Calculated properties

Calculations on the (100) surface plane of Sm(IO3)3·2H2O (P-1, #2) (terminated by half a plane of O, with half a plane of O and O beneath) with r²SCAN+rVV10 yield a specific surface energy of 0.51 J/m².

With DFT-r2SCAN, we obtain for the (110) surface plane of V5Ge3 (I4/mcm, #140) (terminated by half a plane of Ge, with 2 V beneath) a specific surface energy of 2.00 J/m².

With DFT-r2SCAN, we obtain for the (021) surface plane of Nb2Mg2O7 (C2/m, #12) (O-terminated, with O beneath) a specific surface energy of 0.72 J/m².

With r²SCAN+rVV10, we obtain for the (10-10) surface plane of Bi2Mg2Sr (P-3m1, #164) (terminated by half a plane of Sr, with MgBi beneath) a specific surface energy of 0.76 J/m².

With DFT-r2SCAN, we obtain for the (001) surface plane of Ti4HfN4 (I4/m, #87) (Ti4HfN4-terminated, with Ti4HfN4 beneath) a specific surface energy of 1.59 J/m².

Calculations on the (001) surface plane of CO2 (P4_2/mnm, #136) (CO2-terminated, with CO2 beneath) with r²SCAN+rVV10 yield a specific surface energy of 0.13 J/m².

With DFT-r2SCAN, we obtain for the (130) surface plane of CuGd2RbS4 (Cmcm, #63) (terminated by half a plane of Cu, with Rb beneath) a specific surface energy of 0.47 J/m².

With DFT-r2SCAN, we obtain for the (100) surface plane of MgNaAs (P4/nmm, #129) (MgNaAs-terminated, with MgNaAs beneath) a specific surface energy of 0.66 J/m².

Calculations on the (001) surface plane of PdLaAs2 (Cmcm, #63) (PdLaAs2-terminated, with PdLaAs2 beneath) with DFT-r2SCAN yield a specific surface energy of 0.58 J/m².

With DFT-r2SCAN, we obtain for the (001) surface of X2-Y2SiO5 (C2/c) (ending in Y over O and O) a specific surface energy of 1.37 J/m².

With DFT-r2SCAN, we obtain for the (110) surface plane of cation-ordered rock-salt NbLi3O4 (Li2O2-terminated, with Li2Nb beneath) a specific surface energy of 0.94 J/m².

With DFT-r2SCAN, we obtain for the (10-10) surface of ZnPtAsO6 (P-31c) (ending in AsO2 (out of PtAsO2) over 2 O, Pt (out of PtAsO2) and 2 O) a specific surface energy of 1.05 J/m².

With r²SCAN+U, we obtain for the (01-2) surface plane of WCoSr2O6 (P-1, #2) (O-terminated, with O beneath) a specific surface energy of 1.10 J/m².

With DFT-r2SCAN, we obtain for the (100) surface plane of Co2Y3Ge3 (Cmcm, #63) (Co2Y3Ge3-terminated, with Co2Y3Ge3 beneath) a specific surface energy of 1.65 J/m².

Calculations on the (100) surface plane of half-Heusler PbAuHo (terminated by half a plane of Au, with HoPb beneath) with DFT-r2SCAN yield a specific surface energy of 1.11 J/m².

With DFT-r2SCAN, we obtain for the (0001) surface plane of delta2-MoN (terminated by half a plane of N, with Mo beneath) a specific surface energy of 2.72 J/m².

With DFT-r2SCAN, we obtain for the (111) surface plane of GaIn3O6 (Ia-3, #206) (terminated by 3 O, with 3 O and 6 O beneath) a specific surface energy of 0.96 J/m².

With r²SCAN+rVV10, we obtain for the (100) surface plane of SiTe2 (Ibam, #72) (Te-terminated, with Si beneath) a specific surface energy of 0.16 J/m².

With DFT-r2SCAN, we obtain for the (31-1) surface plane of ReMgSr2O6 (C2/m, #12) (O-terminated, with O beneath) a specific surface energy of 1.15 J/m².

With r²SCAN+rVV10, we obtain for the (001) surface plane of ZnMgSe2 (P-4m2, #115) (terminated by half a plane of Zn, with Se beneath) a specific surface energy of 0.66 J/m².

With DFT-r2SCAN, we obtain for the (001) surface plane of Ta4N5 (I4/m, #87) (Ta4N5-terminated, with Ta4N5 beneath) a specific surface energy of 1.53 J/m².

With DFT-r2SCAN, we obtain for the (101) surface of CaLaSn (I4/mmm) (ending in half a plane of Ca over La) a specific surface energy of 0.90 J/m².

Calculations on the (100) surface plane of Fe4Ta4Si7 (I4/mmm, #139) (terminated by 3 Si, with Ta beneath) with DFT-r2SCAN yield a specific surface energy of 2.11 J/m².

With DFT-r2SCAN, we obtain for the (111) surface plane of Ba2Ta6O21Te2 (C2/m, #12) (O-terminated, with O, Te, O, Ba and O beneath) a specific surface energy of 0.84 J/m².